crystal	system	theory	remark	IIR per cell (E ⊥ surface) [km/mol]
alpha-cristobalite SiO2 (101) surface carrying 4.9 × 10¹⁴ single silanols/cm²	band of the rock of CH3 bonded to Si (mixed with the antisymmetric Si-C stretch of CH3 bonded to Si; motion of the slab's own bonds; the 3rd highest in wavenumber of 3 such; 2 modes per cell) at the reacting site before the step O-SiMe3* + SiH2Cl2 → O-SiH2Cl* + SiMe3Cl (earlier: SiMe3(NMe2) binds at O-H and loses NMe2 as HNMe2), in-plane cell area of 1.6 nm²	rev-vdW-DF2	not checked against measurements; less sure, as it couples to atoms that were held	0.2
clean Ru(0001)	band of the skeletal bend at N bonded to two C, Hf and Ru (mixed with the rock of CH3 bonded to N; the higher in wavenumber of 2 such; 2 modes per cell) at the reacting site after the step Hf(NMe2)4 → Hf(NMe2)3* + NMe2*, in-plane cell area of 1.0 nm²	PBEsol	not checked against measurements; the product may have lower forms	2.9